Calculated properties

1. InGaZnO₄ (IGZO) in P2/m, monoclinic, hafnium-vacancy pair (Hf_In–V_O), cation-ordered, In site with 6 O neighbours (mean 2.19 Å) and O site with 3 In + 1 Zn neighbours (mean 2.12 Å), moment 1 μB in charge state +2 and 0 μB in charge state +1, metastable configuration at charge +2: HSE06 (remark: one charge is never the lowest (negative U); the pair isn't bound at some charges) generalized coordinate change ΔQ, charge states +2/+1 5.94 amu^½ Å, max. atomic displacement, +2/+1 0.61 angstrom
2. amorphous Ga-Zn-O with Ga:Zn = 1:1, Ga atom (bonded to 4 O; 3.28 Å from the defect) at an O vacancy (charge 0; the missing O was bonded to 2 Ga and 1 Zn; nearest metals Ga at 1.4 Å, Zn at 1.8 Å, Ga at 2.1 Å, Ga at 3.3 Å and Zn at 3.3 Å): HSE06 on r2SCAN geometries (remark: such values missed their lab check; a learned potential made the glass) C_Q (e²qQ/h) of ⁷¹Ga -16.7 MHz
3. Au_2/ML-MoS₂ (ML = monolayer), prior to any reaction with the substrate: r2SCAN+rVV10 (remark: this method missed its lab check) energy of the heaped or upright form less the flat-lying form -0.41 eV
4. adsorbed Mo(NH₃)F on β-phase Mo₂N(001) with a mixed Mo–N termination: rev-vdW-DF2 (remark: this method missed its lab check) E_form using solid Mo and HF, NH₃ and H₂ gases as references -1.03 eV